Calculations on the reaction Ru(C2H5)Cp(CO)2* → Ru(cyclo[CCHCHCHCH])(C2H5)(CO)2* + H* on Ru(10-15) precovered with 8.9 NH per nm² (surface cell area 1.69 nm²) with RPBE//rev-vdW-DF2 (remark: it binds differently on the clean surface) yield a change in transition-state energy from the clean surface, with both energies relative to the gas of 2.69 eV.
With rev-vdW-DF2, we obtain for BH3* → BH2* + H* on Mo(110) precovered with 1.7 (CH3)3CN/nm² (surface cell area 1.75 nm²) (remark: this method missed its lab check on clean surfaces' barriers; the clean surface's cell may differ in width) a change in transition-state energy from the clean surface, with both energies relative to the gas of -0.12 eV.
Calculations on the reaction Ir(MeCp)(chd)* + O* → Ir(cyclo[CH2CHCHCHCHCH])(MeCp)* + OH* on Ir(111) precovered with 5.0 O per nm² (1.61 nm² cell, chd: 1,3-cyclohexadiene) with rev-vdW-DF2 (remark: this method missed its lab check on clean surfaces' barriers; the clean surface's cell may differ in width) yield a change in transition-state energy from the clean surface, with both energies relative to the gas of -0.03 eV.
With RPBE//rev-vdW-DF2, we obtain for the reaction Si2Cl6* → 2 SiCl3* on Ni/Si-terminated NiSi(111) precovered with 2.6 Si per nm² (surface cell area 1.16 nm²) (remark: only an estimate, as no saddle converged; the clean surface's value is doubtful; it binds differently on the clean surface) a change in transition-state energy from the clean surface, with both energies relative to the gas of 0.40 eV.
With r2SCAN+rVV10//rev-vdW-DF2, we obtain for the reaction Ni(acac)2* → Ni(acac)* + acac* on Al/Ni-terminated NiAl(110) precovered with 1.8 acac per nm² (1.64 nm² cell, acac: acetylacetonate) (remark: the same calculation in rev-vdW-DF2 missed its lab check on clean surfaces' barriers; DFT didn't follow the whole path; the clean surface's value is doubtful; it binds differently on the clean surface) a change in transition-state energy from the clean surface, with both energies relative to the gas of 0.97 eV.
With r2SCAN+rVV10//rev-vdW-DF2, we obtain for the reaction Ti(N(CH3)2)2Cl2* → Ti(N(CH3)2)Cl2* + N(CH3)2* on Si-terminated C54-TiSi2(111) precovered with 17.6 Si per nm² (surface cell area 1.36 nm²) (remark: the same calculation in rev-vdW-DF2 missed its lab check on clean surfaces' barriers; the layer has a lower arrangement that the search missed; the saddle has no imaginary mode on a rigid slab; counts from the reactant's rearranged layer; the search may have missed a lower arrangement of the layer; DFT didn't follow the whole path; it binds differently on the clean surface) a change in transition-state energy from the clean surface, with both energies relative to the gas of 0.90 eV.
Calculations on O2* → 2 O* on O-precovered Rh(211) (16.9 O/nm²) (surface cell area 1.07 nm²) with r2SCAN+rVV10//rev-vdW-DF2 (remark: the same calculation in rev-vdW-DF2 missed its lab check on clean surfaces' barriers; the layer has a lower arrangement that the search missed; the surface itself rearranges; the energy of spin polarization is rev-vdW-DF2's; may include a further rebuilding of the surface; the layer is metastable; the slab's lower magnetic state isn't used) yield a change in transition-state energy from the clean surface, with both energies relative to the gas of 0.17 eV.
With RPBE//rev-vdW-DF2, we obtain for the reaction HCl* → Cl* + H* on Al-terminated θ-CuAl2(001) precovered with 5.5 Cl per nm² (surface cell area 1.46 nm²) (remark: the clean surface's value is doubtful) a change in transition-state energy from the clean surface, with both energies relative to the gas of 0.45 eV.